Simulation summary

The reaction [C8H20NSi]* + HfCl4 → Cl* + [C8H20NSi]HfCl3* at a full inhibitor layer of (tert-butyl)(dimethylamino)dimethylsilane (bound by SiMe2(tBu)(NMe2) → SiC8H20N* + ½ H2; 2.0 per nm²) on pristine W(110) (1.48 nm² surface unit cell) was studied in rev-vdW-DF2//r²SCAN+rVV10 (remark: not checked against measurements; an unconfirmed saddle), where its transition-state energy (relative to the separated reactants) equals 0.76 eV and its activation barrier (from the adsorbed state) equals 1.21 eV.
The reaction Ru(tmm)(CO)3 → Ru(tmm)(CO)2* + CO* (Ru(tmm)(CO)3 = tricarbonyl(trimethylenemethane)ruthenium) at a full inhibitor layer of 1,3-diisopropylimidazol-2-ylidene (bound by IiPr → C9H15N2* + ½ H2; 1.9 per nm²) on pristine Ru(0001) (1.57 nm² surface unit cell) was studied in optB88-vdW//r²SCAN+rVV10 (remark: not checked against measurements; a spectator ligand has slipped on or left its metal; the inhibitors move aside, over an unknown barrier), where its reaction energy (from the separated reactants to the adsorbed products) equals 0.28 eV.